Hg3SSe2 (P3m1) was studied in HSE12, where its calculated band gap E_g equals 0.19 eV.